Simulation summary

Formula	Symmetry	Case	Theory	Remark	Result
Pb₂CdSeTe₂(010) surface	Imm2	6.2 Å thick	HSE06	-	IP 4.81 eV
YSc3Zn8	P3m1	neutral Zn vacancy (site 4 of 4), 36-atom cell, from the pure elements	r2SCAN	-	defect formation enthalpy ΔHf 1.56 eV
Sc₄TiN₅(110) surface	I4/mmm	4.4 Å thick	HSEsol	-	work function Φ 1.77 eV
Zr3MnAl3Si2	P-62m	(10-10) surface, 5.7 Å film	PBEsol	-	work function Φ 3.66 eV
Ba₅Sr₂Au₂	P3̄m1	-	HSE06	-	calculated HOMO-LUMO gap 0.000 eV
TiP₂O₆F₂	P3̄	Si at the P position (SiP), 1 out of 6	r²SCANh	-	calculated HOMO-LUMO gap 0.000 eV
Sn₂Si₆C₇Ge	R3m	neutral native Ge interstitial (Geᵢ), 48-site supercell	PBEsol	-	average DOS within approximately ±0.4 eV of the Fermi level 0.095 states/eV per atom
Ta₃NbV₂C₃	Cm	neutral native vanadium interstitial, relative to the pure elements, supercell of 27 atoms	HSE06	doubtful: it includes the strain energy of another functional's geometry	defect formation enthalpy ΔHf 3.91 eV
WPt₂Ge₃	Pmc2₁	-	HSE12	-	average DOS within approximately ±0.4 eV of the Fermi level 0.155 states/eV per atom
LiSr₂AgO₄	P4/mmm	neutral native O interstitial (Oᵢ), relative to the pure elements, supercell of 32 atoms	SevenNet-l3i5 (machine-learned potential)	-	defect formation enthalpy ΔHf 0.72 eV
Ta₂WMo₂S₁₀	-	freestanding sheet	HSE06	-	calculated widest DOS gap near the Fermi level EF 1.248 eV; calculated HOMO-LUMO gap 0.000 eV
ScIBr	P21/m	sheet, 2 layers	rVV10	-	work function Φ 3.51 eV